First-principles data

crystal, space group, case, method, remark, result, measured
Ag7In6, R-3m, (01-12) surface, DFT-r2SCAN, -, surface formation energy 0.6 J/m², -
TlSrVO4, P212121, -, DFT-r2SCAN, -, mass per unit volume 6.08 g/cc; E_hull (compound itself excluded from the hull) -13 meV/atom; energy of cohesion 5.43 eV per atom, -
Ti4C3(201) surface, Cmmm, -, DFT-r2SCAN, "on (201), with the saddle 0.25 eV below the gas", ΔE‡_diss from NH3(g) (r²SCAN) 0.00 eV, -
SnZrS3, Pnma, -, DFT-r2SCAN, -, magnetic moment 0.0 Bohr magnetons per atom, -
BiPuO4, I41/amd, -, DFT-r2SCAN, -, mass per unit volume 10.80 g/cc; energy of cohesion 5.13 eV per atom; total DOS at the Fermi energy 0.26 per eV per atom, -
half-Heusler BiNiHo, -, -, DFT-HSE06, 4f levels left out, calculated band gap 0.3 eV, -
La5CaS8, I-4, -, r2SCAN+rVV10, 60% if the elements aren't told apart, area fraction of the dominant facet family in the Wulff shape 33 %, -
Zr3Sb4O12, Ccc2, -, DFT-r2SCAN, -, self-trapped electron level depth 2.81 eV; EST (electron) 1.04 eV; EST (electron localised on a metal or metalloid) 1.04 eV, -
La5Si3O13, P6_3/m, -, DFT-r2SCAN, -, elongation of the Wulff polyhedron 1.47; equilibrium morphology flatness 1; area fraction of the dominant facet family in the Wulff shape 67 %; mean specific surface energy of the Wulff polyhedron 0.61 J/m²; formation energy of a 5-nanometer particle -3.425 eV per atom; degree of sphericity of the equilibrium crystal habit 0.90, -
HfCa2O4, Pbca, -, r2SCAN+rVV10, -, magnetic moment 0.0 Bohr magnetons per atom, -
ordered Ge0.5Si0.5S2, I-4, -, DFT-HSE06, -, volume per atom 24 Å^3/atom, -
Ti5N4, C2/m, -, DFT-r2SCAN, -, volume per atom 10 Å^3/atom, -
B20 MnSi, P2_13, -, DFT-r2SCAN, -, mass per unit volume 5.82 g/cc; E_hull (compound itself excluded from the hull) -10 meV/atom; energy of cohesion 4.27 eV per atom; total DOS at the Fermi energy 0.25 per eV per atom, density = 5.9 g/cm³ (cubic)
ordered CdSnSb1.5P0.5, C2, -, r2SCAN+rVV10, -, bulk modulus K 49 GPa, -
Pt2MnSe6, C2/m, -, r2SCAN+rVV10, -, mass per unit volume 8.02 g/cc; E_hull (compound itself excluded from the hull) 17 meV/atom; energy of cohesion 4.05 eV per atom; total DOS at the Fermi energy 0.18 per eV per atom, -
HgCu2SiTe3S, Cm, -, "the study of doping limits (r2SCAN+rVV10, against HSE06's band edges)", -, "n-type doping limit below the conduction band minimum 0.37 eV; Fermi-level limit for hole doping, measured upward from the top of the valence band -0.24 eV", -